YTaO4 (yttrium orthotantalate) (I4_1md) was studied in LDA, where its calculated E_g equals 3.3 eV. Experimentally, YTaO4 (phase not stated) has an optical gap of 5.0 eV (luminescence excitation spectrum). Within SOGGA, Si substituting for As (site 3 of 3) in In4PAs3 (P2221) (1 in 12) (remark: doubtful) is found to have a net spin magnetic moment per cell of 0.191 μB and a largest atomic spin magnetic moment of 0.026 μB. Within PET-OMat-S (machine-learned potential), ordered Hf0.75Zr0.25N (C2/c) is found to have a volume of 12 Å3/atom. Within HSE06+D3(BJ), a sheet of Bi5SbS3Te6 (Cm) (2 layers) (remark: doubtful) is found to have a conduction band minimum below the vacuum level of 4.4 eV.